Computed values

- Pd2 Ti1 (I4/mmm), -2% strain applied along the [001] axis: DFT (PBEsol) lowest optical phonon at the zone centre (negative if imaginary) 146.0 cm⁻¹
- As1 In1 Te1 Zn1 (R3m): PET-OMAD-S (machine-learned potential) lowest optical phonon at the zone centre (negative if imaginary) 38.13 cm⁻¹
- F6 Na1 Ru1 (R$\bar{3}$), -1% equibiaxial strain in (0001): r2SCAN meta-GGA lowest optical phonon at the zone centre (negative if imaginary) 85.26 cm⁻¹
- F6 In1 Mo1 Zn1 (P312): HSE06 hybrid DFT lowest optical phonon at the zone centre (negative if imaginary) 49.39 cm⁻¹
- BaRuAsO6 (P312): MACE-MPA-0 (machine-learned potential) (remark: not the ground state) lowest optical phonon at the zone centre (negative if imaginary) 84.50 cm⁻¹
- Ag1 Al6 Ba2 Cu1 (R$\bar{3}$m): PET-OMat-S (machine-learned potential) lowest optical phonon at the zone centre (negative if imaginary) -64.84 cm⁻¹
- ScCo3B2 (P6/mmm), +3% uniaxial strain along [11-20]: r2SCAN meta-GGA lowest optical phonon at the zone centre (negative if imaginary) 152.1 cm⁻¹
- ordered Cs$_{0.75}$Rb$_{0.25}$I (Cmmm): r2SCAN meta-GGA lowest optical phonon at the zone centre (negative if imaginary) 20.28 cm⁻¹, mean electronic relative permittivity 2.631, long-wavelength refractive index (mean over directions) 1.622
- Mg1 Ni1 O2 (I4$_1$/amd), +1% equibiaxial strain in (001): r2SCAN meta-GGA (remark: not the ground state) lowest optical phonon at the zone centre (negative if imaginary) 194.9 cm⁻¹
- Cu1 La2 N1 Pt1 (P4/mmm): r2SCAN meta-GGA lowest optical phonon at the zone centre (negative if imaginary) 31.13 cm⁻¹
- Ba4 Zn1 (I4/m): PET-OMAD-S (machine-learned potential) lowest optical phonon at the zone centre (negative if imaginary) 39.00 cm⁻¹
- Ba1 P2 Ta1 (R$\bar{3}$m): r2SCAN meta-GGA lowest optical phonon at the zone centre (negative if imaginary) 77.56 cm⁻¹